Calculated properties

compound  system  functional  remark  result
unsupported (001) nanosheet comprising 2 cationic layers of orthorhombic Pca21-ZrO<sub>2</sub>  polar axis [001], H<sub>2</sub>O-covered surfaces (2 H<sub>2</sub>O/27 Å² each)  r²SCAN+rVV10  not checked against measurements; it may have no barrier to the lower form; only metastable  avg. O bond length (O CN = 3, negative polar face) 2.11 Å; ⟨q<sub>Bader</sub>⟩ of O bound to 3 cations at the P− face -1.30 e; mean bond length ⟨d⟩ between OH and its 2 cation neighbours on the face with negative bound charge 2.23 Å; mean Bader charge of μ_2-OH on the face at the negative end of the polarization -0.68 e
a free-standing (11-20) film of 7 cation layers cut from hexagonal (P-3m1) La2O3  indexed on a 3.9 × 3.9 × 6.1 Å cell, bare  r²SCAN+rVV10  not checked against measurements  mean cation–O bond length for 3-coordinate O at the surface 2.37 Å; mean Bader charge q<sub>B</sub> of μ_3-O at the surface -1.37 e; mean cation–O bond length for 4-coordinate O at the surface 2.50 Å; mean Bader charge q<sub>B</sub> of μ_4-O at the surface -1.40 e